DFT results

NiNb3B7 (No. 63) | r2SCAN | minimum B–B interatomic distance: 1.69 Å | nearest-neighbour bond length d(Ni–B): 2.16 Å | nearest-neighbour bond length d(Nb–B): 2.39 Å
Sr2BN2Br (No. 166) | r2SCAN | electron effective mass in the ab plane: 0.38 m_0 | effective mass of electrons along the crystallographic c axis: 0.46 m_0
Gd2S3-type Y2O3 (Pnma) | r2SCAN | hole mass along the a-axis: 1.9 m_0 | c-axis hole effective mass: 2.6 m_0 | effective mass of holes in the b direction: 4.1 m_0
Li8PoO6 (R-3) | HSE06 | theoretical energy gap: 4.3 eV